DFT results

Within r2SCAN, a (0001)-oriented surface of Au<sub>3</sub>CaLi<sub>2</sub> [P6<sub>3</sub>/mmc] is found to have a γ<sub>surf</sub> of 0.81 J m⁻².